Computed values

In2B3As2Sb3 (space group R3m, No. 160) by LDA -> volume 21 Å3/atom
Sr2AsI (space group R-3m), +1.5% uniaxial strain along [1-100] by HSE06 -> volume 37 Å3/atom
In2Zn2NiPdNb2 (space group P-4m2, No. 115) by r2SCAN+rVV10 -> volume 16 Å3/atom
ordered GaSb0.875As0.125 (space group F-43m, No. 216) by PET-MAD-S 1.6+D3(BJ) (machine-learned potential) -> volume 28 Å3/atom
Ta2RhCu (space group P4/mmm) by HSE06 -> volume 15 Å3/atom
ordered Cd0.2Zn0.8S0.6Te0.4 (space group Imm2, No. 44) by r2SCAN -> volume 24 Å3/atom
VWMo2Si8 (space group P4/mmm) by r2SCAN -> volume 13 Å3/atom
PbIn2CdAs4 (space group I-42m, No. 121) by PBEsol -> volume 29 Å3/atom